Computed values

[SevenNet-0 (machine-learned potential)] MoPt (Pmma): E_form = -0.4 eV/atom
[mBEEF] PbZnAg2Ba (Imm2) (remark: doubtful: it includes the strain energy of another functional's geometry): E_form = -0.3 eV/atom
[PBEsol] YFeGa (P4/nmm): E_form = -0.4 eV/atom
[r2SCAN] Al4Fe3Ru (P4/mmm) (remark: doubtful: it relaxed to a cell whose proportions differ from the given one's by over 8%): E_form = -0.3 eV/atom